{"compound": "Im-3m W(110) on Fm-3m ScAs(100)", "method": "r²SCAN+rVV10", "work of separation [J/m²]": 2.89, "shortest distance across [Å]": 2.56, "contact potential [eV]": 0.518}
{"compound": "Hf3PdO8", "space_group": "Pnc2", "method": "DFT-r2SCAN", "volume [Å³/atom]": 11.8}
{"compound": "Bi3Se4(0001)/PbF2(111) interface", "method": "r²SCAN+rVV10 with HSE06 band edges", "remark": "this method failed a lab check: a barrier's change between two metals on one substrate", "electron barrier [eV]": 2.26, "hole barrier [eV]": 3.17}
{"compound": "Y2BiO2(001) on top of SrTiO3(100)", "method": "r²SCAN+rVV10", "shortest distance across [Å]": 2.58, "interface dipole [eV]": 0.177}